According to HSE06 ΔSCF on r²SCAN+rVV10 geometries, a surface Hf atom (bonded to 4 O, and to F of the adsorbate; 0.8 Å below the adsorbate-free surface's top heavy atom) beside reacted HF (split into F (on Hf) and H (on O)) on pristine monoclinic HfO2(001) (surface coverage 0.95 nm⁻²) (remark: its lab check passed, but had no case like this; the surface is metastable, as it has a lower form; its calibration, in a metal, may not carry over; other products may be lower; less sure for a transition metal in a compound) has a core-level Hf 4f7/2 binding energy (from the vacuum level of the adsorbate-free surface, calibrated to one measured line) of 22.11 eV.